DFT results

[rev-vdW-DF2] RhHF5 on Rh(111): adsorbate net charge from Bader charge analysis = -1.43 e, work function change upon adsorption at one adsorbate per 1.01 nm² = 1.57 eV, largest harmonic frequency of the adsorbed species = 1263 1/cm
[RPBE//r²SCAN+rVV10] Si(110)-H surface (one H on each top Si atom) at an adsorbed HCl coverage of 3.2 per nm², reaction HCl(g) → HCl(surface, split or whole), 1.25 nm² supercell (remark: r2SCAN+rVV10 missed its lab check on metals; a rebuilt layer, which a real surface needn't reach): mean ΔE_rxn from zero up to this coverage = -0.21 eV, mean reaction energy between 2.4 nm⁻² and this coverage = 0.35 eV
[HISS] substitutional hafnium (Hf_Ga) near the interface in an amorphous HfO2-on-InGa3Zn2O8 stack, both layers amorphous, 2.8 Å from interface 1 on the amorphous InGa3Zn2O8 side (remark: one site in one model; shallow levels aren't counted; includes a wider rearrangement of the stack): equilibrium charge state over the entire bandgap of amorphous InGa3Zn2O8 = 1 e
[r²SCAN+rVV10 on rescaled r²SCAN geometries] AlIr (Pm-3m, no. 221), V_Al–Cl complex, Cl coordinated by 8 Ir and 6 Al (remark: not checked against measurements; the real crystal is probably full of vacancies, unlike this ideal one; the small cell strains the interstitial, raising its energy): binding energy E_b between the vacancy and the Cl interstitial (zero-point vibrations omitted, positive if binding is favourable) = 4.15 eV, Cl–vacancy binding energy (relative to interstitial Cl, positive for attraction, with r2SCAN ZPE correction) = 4.19 eV
[rev-vdW-DF2] WO3(001) (monoclinic, clean surface), ordered monolayer of the sulfonic acid C10H5F17O3S (R-SO3H → RSO3* + H*, R = 1H,1H,2H,2H-perfluorodecyl, H* on a surface anion), grafting density 3.69 molecules/nm², 2 per simulation cell (remark: this kind of calculation missed its lab check; such changes were mostly too negative; protons moved, so the layer isn't quite the equation's product): change in work function after coating, taken as the vacuum-level step with band bending neglected = 0.13 eV
[optB88-vdW//rev-vdW-DF2] the reaction SiClI2* → SiI2* + Cl* on Co/Si-terminated CoSi(100) (remark: the same calculation in rev-vdW-DF2 missed its lab check): activation energy (E_a) relative to the adsorbed reactant state = 0.48 eV
[HSE06 (relaxed in HSE06)] hydrogen-occupied oxygen vacancy (one H) in a-In-Ga-Zn-O, metal atomic ratio In:Ga:Zn = 2:1:2 (remark: a learned potential made the glass; not checked against measurements): site-to-site variation (standard deviation) of the reaction energy per H, vacancy (q = 0) filled from H2 gas to give the filled vacancy (q = +1), Fermi level at CBM = 0.24 eV, site-to-site variation (standard deviation) of the reaction energy per H, vacancy (q = +2) filled from H2 gas to give the filled vacancy (q = +1), Fermi level at CBM = 0.53 eV
[LC-ωPBE-D3(BJ)/SMD//B3LYP-D4] the aqueous oxidation of the Si-Si bond of SiF-Si across the dimer of a nine-atom cage cut from Si(100) and capped with H (a cluster model of silicon) by HO2⁻, 3 further explicit waters, etchant at 1 mol/L, multistep oxidation (remark: this method missed its lab check): G(reactant complex) − G(separated reactants) at 25 °C = 19.9 kJ/mol, relative Gibbs energy of TS1 (Si-O bond forming and H transfer, 25 °C, separated reactants taken as zero) = 41.9 kJ/mol, ΔG(INT1, adduct) at 25 °C relative to separated reactants = -10.3 kJ/mol, G(TS2) − G(separated reactants) for the Si–Si bond-breaking step at 25 °C = 8.5 kJ/mol, Gibbs energy of the 2nd intermediate with respect to the infinitely separated reactants at 25 °C (bond ruptured, new group attached to the centre) = -3.1 kJ/mol, Gibbs energy of the third transition state relative to the separated reactants (Si-O forms, O-O breaks and 2 H transfers, 25 °C) = 60.0 kJ/mol
[rev-vdW-DF2] Ru adatom on O-precovered Ru(0001) (9.8 O/nm²), supercell area of 1.02 nm² (remark: the layer rearranges into a higher form than its reference, and a lower one may exist): adsorbate net charge from Bader charge analysis = 0.67 e, change in work function due to adsorption = -0.58 eV, largest harmonic frequency of the adsorbed species = 251 1/cm
[RPBE] diamond-cubic Ge (Fd-3m, no. 227), hydrogen–hydrogen defect pair (H_{i}–H_{i}), experimental lattice parameters, charge state 0, Cs symmetry (remark: the cell may be too small): H–H bond length at the defect (64-site supercell, single k-point) = 0.762 Å
[transition-state theory on HSE06-D3(BJ)//r²SCAN+rVV10] a-Al2O3 (7.2 OH/nm²), reaction O-H* + SiMe2(nOct)(NMe2) → O-SiMe2(nOct)* + HNMe2 (SiMe2(nOct)(NMe2) = (dimethylamino)dimethyl(octyl)silane), surface cell area 2.22 nm², p = 10 Pa (remark: not checked against measurements; one patch of a glass that a learned potential made; the slab has a lower form): Arrhenius activation energy for product desorption into the gas phase at 250 °C = 0.40 eV, base-10 logarithm of the product desorption rate constant in s⁻¹ at 250 °C = 12.3
[transition-state theory on r²SCAN+rVV10] otherwise H-covered (000-1) surface of 4H-SiC, reaction SiCl4(g) → SiCl3* + Cl* (dissociative adsorption) at two neighbouring top atoms (bare C and bare C), 0.98 nm² supercell (remark: this method missed its lab check on barriers; a spin crossing wasn't calculated): log10 of the gas-surface reaction rate in s⁻¹ per free site at a reactant gas pressure of 1 Torr and 1100 °C = -0.8, log10 of the gas-surface reaction rate in s⁻¹ per free site at a reactant gas pressure of 1 Torr and 1350 °C = -0.2, log10 of the gas-surface reaction rate in s⁻¹ per free site at a reactant gas pressure of 1 Torr and 1600 °C = 0.2, common logarithm of the rate constant in s⁻¹ for the adsorbed reactant to cross the barrier at 1100 °C = 8.3
[scalar-relativistic ωB97M-V] isolated Zr⁰–Tc⁰ atom pair, lowest electronic state found, relative to the separated-atom limit (remark: not checked against measurements): interatomic potential energy U(r) at r = 1.3 Å = 34.71 eV, interatomic potential energy U(r) at r = 1.4 Å = 18.08 eV, interatomic potential energy U(r) at r = 1.5 Å = 8.008 eV, interatomic potential energy U(r) at r = 1.6 Å = 2.122 eV, interatomic potential energy U(r) at r = 1.8 Å = -2.508 eV, interatomic potential energy U(r) at r = 2 Å = -3.343 eV
[r²SCAN+rVV10] t-HfO2:Ba (P42/nmc) with 3.12% Ba on the cation sublattice and 1.56% charge-compensating V_O on the O sublattice, -1% biaxial strain relative to the polar phase's (111) plane, lowest-energy orientation for this phase, one Hf31BaO63 SQS cell (remark: not checked against measurements; the tetragonal cell is distorted, and is tetragonal only on average): minimum pseudocubic lattice parameter = 5.078 Å, pseudocubic lattice parameter b_pc, with a_pc ≤ b_pc ≤ c_pc = 5.084 Å, longest pseudocubic lattice parameter = 5.104 Å
[transition-state theory on r²SCAN+rVV10] clean C54-TiSi2(001), reaction Mo(C6H6)2 → C12H11Mo* + H* (by C-H scission), surface cell area 1.57 nm², p = 10 Pa (remark: this method missed its lab check on sticking probabilities; a lower, reacted state exists; a structure isn't fully relaxed; the saddle may be that of another motion; the slab has a lower form): log10 of the site-normalized net reaction rate in s⁻¹ at 150 °C, with competing channels neglected = -7.2, log10 of the site-normalized net reaction rate in s⁻¹ at 250 °C, with competing channels neglected = -5.7, log10 of the site-normalized net reaction rate in s⁻¹ at 350 °C, with competing channels neglected = -4.7, log10 of the site-normalized net reaction rate in s⁻¹ at 450 °C, with competing channels neglected = -3.9
[scalar-relativistic r²SCAN] isolated F⁰–Ar⁰ atom pair, energetically most favorable electronic state identified: E(next) − E(lowest) for the electron configurations found at R = 2.2 Å = 0.85 eV, E(next) − E(lowest) for the electron configurations found at R = 2.4 Å = 0.46 eV
[HSE06] cuprite (Cu2O), fluorine in an interstitial position, atoms exchanged with reservoirs of the pure elements (remark: a lower state may be missing; not checked against measurements): formation energy ΔE_f with the Fermi level at the center of the bandgap = -1.34 eV, most stable charge state with the Fermi level at midgap = -1 e, formation energy E_f of the defect with charge 0 for a Fermi level at the top of the valence band = -1.15 eV, formation energy E_f of the defect with charge -1 for a Fermi level at the top of the valence band = -0.33 eV
[HSE06 ΔSCF on r²SCAN geometries] amorphous InGaZnO4 of low density (5.53 g/cm³), In atom (with a share of the trapped electrons; neighbours O at 2.15, 2.16, 2.21 and 2.23 Å; nearest metal In at 2.89 Å; 2.04 Å from the defect) at an O vacancy (charge 0; the missing O was bonded to 2 In and 1 Ga; nearest metals In at 1.9 Å, In at 2.0 Å, Ga at 2.9 Å, Zn at 3.9 Å and Zn at 4.0 Å) (remark: not checked against measurements; a learned potential made the glass): In 3d core-level binding energy shift relative to the In average in the defect-free film = -0.34 eV
[transition-state theory on HSE06-D3(BJ)//r²SCAN+rVV10] amorphous SiO2 with 4.1 OH per nm², reaction [CH3O3S]* + Mo(CO)6 → [CH3O3S]Mo(CO)5* + CO at a full inhibitor layer of methanesulfonic acid (bound by MeSO3H + OH* → CH3SO3* + H2O; 3.4 per nm²), 1.45 nm² cell, gas at 10 Pa (remark: not checked against measurements; one patch of a glass that a learned potential made; the slab has a lower form; with estimated vibrations): log10 of the site-normalized net reaction rate in s⁻¹ at 150 °C, with competing channels neglected = -10.8, log10 of the site-normalized net reaction rate in s⁻¹ at 250 °C, with competing channels neglected = -8.7, log10 of the site-normalized net reaction rate in s⁻¹ at 350 °C, with competing channels neglected = -7.2
[r²SCAN+rVV10] HfO2 in the tetragonal P42/nmc phase with 12.5% titanium substitution on the cation sublattice, +2% biaxial strain relative to the polar phase's (001) plane, lowest-energy orientation for this phase, one Hf28Ti4O64 SQS cell (remark: the tetragonal cell is distorted, and is tetragonal only on average): average AIM (Bader) charge of Ti = 2.34 e, average AIM (Bader) charge of Hf = 2.73 e, average AIM (Bader) charge of O = -1.34 e
[a collision-limit estimate on r²SCAN-D4//PBE0-D3(BJ)] gas-phase reaction Bi(nPr)3 → Bi(nPr)2 + nPr (remark: not checked against measurements): log10 of the upper-bound first-order rate constant (s⁻¹) in the high-pressure limit at 200 °C = 0.7, log10 of the upper-bound first-order rate constant (s⁻¹) in the high-pressure limit at 300 °C = 4.2, log10 of the upper-bound first-order rate constant (s⁻¹) in the high-pressure limit at 400 °C = 6.6
[harmonic transition-state theory on RPBE//rev-vdW-DF2] bond scission of adsorbed N2O that gives NO* and N* on iridium (111) (remark: the reactant is unbound in this method, so this means little): log10 k_fwd (s⁻¹) at 200 °C = 9.7, log10 k_fwd (s⁻¹) at 300 °C = 10.3, log10 k_fwd (s⁻¹) at 400 °C = 10.7
[DD-PBE0 on HSE06 geometries] wurtzite ZnO (P63mc), Al on Zn's site next to a vacancy of Zn, charge +1, spin 1, about Cs symmetry, nucleus: Zn with 4 O at 1.93 to 2.01 Å, 2.01 Å from the atom with the most spin, mean of 2 alike: ⁶⁷Zn quadrupolar coupling constant C_Q = 17.1 MHz, Voronoi spin population of the atom = 0.009 electrons
[r²SCAN] amorphous indium gallium zinc oxide with an atomic ratio of In:Ga:Zn = 1:1:2, O atom (bonded to 1 Ga and 2 Zn; to 1 In, 1 Ga and 2 Zn without the defect; 3.31 Å from the defect) at an O vacancy (charge 0; the missing O was bonded to 1 In, 1 Ga and 2 Zn; nearest metals Zn at 1.6 Å, Zn at 1.7 Å, In at 2.1 Å, Ga at 2.9 Å and Ga at 3.7 Å) (remark: not checked against measurements; a learned potential made the glass; includes a lasting rearrangement of the glass; with the core hole its sign may differ): initial-state O 1s core-level shift (CLS) from the mean O binding energy in the defect-free film = 0.03 eV, initial-state O 1s core-level binding energy shift relative to the same atom in the defect-free structure = -0.07 eV
[PBE0-D3(BJ)/SMD//B3LYP-D4] In–P bond cleavage in InCl2(H2O)-PH2 (a cluster model of InP) by HBr in aqueous solution, with 3 extra waters treated explicitly, 1 mol L⁻¹ preassembled etchant, metal first coordinates the incoming group (remark: this method missed its lab check; includes the metal's uptake of water; the metal may hold too few waters): relative free energy of the product complex (PC) at 25 °C, with the sum of the isolated reactants set to zero = -9.2 kJ/mol
[r²SCAN+rVV10] N on an outer site of S in free-standing monolayer TiS3 (remark: a lower bound, as the guest's own compounds aren't counted; not checked against measurements): E_form of the neutral defect, Ti-rich, N reference: N2 gas = 0.23 eV, E_form of the neutral defect, S-rich, N reference: N2 gas = 1.72 eV
[r²SCAN-D4//PBE0-D3(BJ)] the gas-phase reaction Mo(Me-amd)3 + H2 → MoH(Me-amd)2 + HMe-amd, Me-amd: N,N'-dimethylacetamidinato (remark: not checked against measurements): ΔH_rxn at 298 K = 138.0 kJ/mol
[ωB97M-V without VV10//ωB97X-D3(BJ)] gaseous BeMe, name: methylberyllium (remark: not checked against measurements): electronic contribution to the mean static polarizability = 7.02 Å³
[transition-state theory on r²SCAN-D4//PBE0-D3(BJ)] the gas-phase reaction TaO(NMe2)3 → Ta(O)H(NMe2)2 + MeN=CH2 (remark: not checked against measurements; the saddle lies below the separated products): log10 of the high-pressure-limit rate constant in s⁻¹ at 200 °C = -8.1, log10 of the high-pressure-limit rate constant in s⁻¹ at 300 °C = -4.3, log10 of the high-pressure-limit rate constant in s⁻¹ at 400 °C = -1.6
[CCSD(T)//ωB97X-D3(BJ)] the gas-phase dissociative ionization e⁻ + SiCl3(NCO) → SiCl2(NCO) + Cl⁺ + 2 e⁻ (remark: not checked against measurements): thermochemical reaction threshold ΔE(0 K) = 17.67 eV
[detailed balance with unit sticking on r²SCAN+rVV10//rev-vdW-DF2] cyclic adsorbate cyclo[CH2CH2CH2CH2CH2] on a W(110) slab (remark: the same calculation in rev-vdW-DF2 missed its lab check on binding energies): log10 of the desorption rate constant in s⁻¹ at 200 °C = 8.8, log10 of the desorption rate constant in s⁻¹ at 300 °C = 10.0, log10 of the desorption rate constant in s⁻¹ at 400 °C = 10.8
[ωB97X-D3(BJ)] gaseous SnCl3(NEt2), name: trichloro(diethylamido)tin: shortest centre–ligand Sn–Cl bond distance = 2.290 Å, longest center-to-ligand Sn–Cl distance = 2.304 Å, Sn-N internuclear distance = 1.986 Å, narrowest Cl–Sn–Cl angle = 106 °, maximum Cl-Sn-Cl angle = 108 °, min ∠Cl-Sn-N = 109 °